Simulation summary

Formula, System, Method, Remark, "Hf 4f7/2 binding energy (referenced to the vacuum level of the adsorbate-free surface, calibrated to one measured line) [eV]"
amorphous HfO2 with 6.7 F per nm², "surface Hf atom (bonded to 5 O and F, and to C of the adsorbate; 3.3 Å below the adsorbate-free surface's top heavy atom) beside intact adsorbed InMe3, coverage 0.84 per nm²", PBEsol ΔSCF on r2SCAN+rVV10 geometries, "its lab check passed, but had no case like this; one small patch, and a learned potential made the glass; the surface is metastable, as it has a lower form; its calibration, in a metal, may not carry over; less sure for a transition metal in a compound", 22.23